{"compound": "hydroxylated α-Al₂O₃(0001) surface with 15.3 bridging OH groups per nm²", "system": "Zr atom (bonded to 4 Cl, and to 3 O of the surface) of intact adsorbed ZrCl4, adsorbed at a surface density of 0.73 × 10¹⁴ per cm²", "method": "HSE06 ΔSCF on r2SCAN+rVV10 geometries", "remark": "not checked against measurements; less sure for a transition metal in a compound", "Zr 3d5/2 CLS relative to Zr coordinated to 4 Cl in an isolated ZrCl₄ molecule [eV]": -2.86}
{"compound": "wurtzite Al₀.₆₇Sc₀.₃₃N doped with 16.7% Ga on the cation sites", "system": "(0001) film, equibiaxial strain +2%, one SQS realization (Al₂₄Sc₁₆Ga₈N₄₈), single polarization domain", "method": "PBEsol", "remark": "not checked against measurements", "piezoelectric coefficient e33 [C m⁻²]": 3.27, "piezoelectric coefficient e31 [C m⁻²]": -0.69, "piezoelectric coefficient e15 [C m⁻²]": -0.14, "effective e31 of a clamped film [C m⁻²]": -3.36}
{"compound": "Ru(0001)-(2×2) with 0.25 ML of O in hcp sites", "system": "surface Ru atom (bonded to H and 9 Ru; 1.2 Å below the adsorbate-free surface's top heavy atom) beside the adsorbed product of the step SiMe3(NMe2) → SiMe3* + NMe2*, adsorbed at a surface density of 0.99 × 10¹⁴ per cm²", "method": "PBEsol ΔSCF on r2SCAN+rVV10 geometries", "remark": "its lab check passed, but had no case like this; the product may have lower forms", "binding energy of the Ru 3d5/2 photoemission line (zero at the Fermi level, calibrated using one measured line) [eV]": 279.61, "EB(Ru 3d5/2) − EB(substrate Ru 3d5/2) [eV]": -0.39}
{"compound": "amorphous In-Ga-Zn-O (In:Ga:Zn = 1:3:6)", "system": "Zn atom (bonded to 4 O; 2.52 Å from the defect) at an O vacancy holding two H (charge +2; as one H on metal and a hydroxyl; the missing O was bonded to 1 Ga and 3 Zn; nearest metals Ga at 1.8 Å, Zn at 2.1 Å, Zn at 2.3 Å, Zn at 2.8 Å and Zn at 3.3 Å)", "method": "r2SCAN", "remark": "such values missed their lab check; a learned potential made the glass; the structure isn't a minimum in HSE06", "⁶⁷Zn quadrupolar coupling constant C_Q [MHz]": 30.1, "EFG asymmetry parameter η": 0.68}
{"compound": "monoclinic (P21/c) HfO2 with Gd on 6.25% of the cation sites and compensating vacancies on 1.56% of the O sites", "system": "clamped to the polar phase's (111) plane at +2% biaxial strain, in its own lowest orientation, one quasi-random Hf30Gd2O63 cell", "method": "LDA", "remark": "not checked against measurements", "min(apc, bpc, cpc) [Å]": 4.921, "intermediate-length cell edge in the pseudocubic setting [Å]": 5.072, "longest pseudocubic lattice parameter [Å]": 5.271}
{"compound": "aminated monoclinic HfO2(001), with 3.8 bridging NH2 and 3.8 bridging OH per nm²", "system": "full inhibitor layer of butanethiol (bound by BuSH + NH2* → C4H9S* + NH3), 1.06 nm² cell, 3.8 molecules per nm²", "method": "r2SCAN+rVV10", "remark": "the slab has a lower form", "mean S-Hf bond length to the surface [Å]": 2.69, "mean qB of the largest adsorbed fragment of each molecule [e]": -0.57, "change in the cell's dipole moment from the uninhibited surface (positive if its positive end points outward) [e Å]": -0.49}
{"compound": "gaseous Ru(OAc)3", "method": "ωB97M-V//PBE0-D3(BJ)", "spin multiplicity of the ground state": 2}
{"compound": "shorted metal-ferroelectric-metal structure of Pca2_1 Hf₀.₅Zr₀.₅O₂(001) with Hf-terminated HfN(111) as top and bottom electrodes", "system": "cation-ordered monodomain film of 8 cation layers, rocksalt HfN electrodes strained to the film lattice, sharp interfaces, P relative to cubic fluorite", "method": "r2SCAN+rVV10", "remark": "the same calculation in HSE06 missed its lab check; the electrode is strained by up to 5.3%; the film became distorted at an interface", "electron Schottky barrier height with polarization pointing away from the interface [eV]": 0.86, "electron barrier height for polarization directed toward the interface [eV]": 0.53, "p-type SBH (polarization away from the interface) [eV]": 3.72, "p-type SBH (polarization into the interface) [eV]": 4.05}